cubic Laves phase HfW$_2$ by RPBE => RPBE-calculated oxygen adsorption energy ΔE_O* -3.01 eV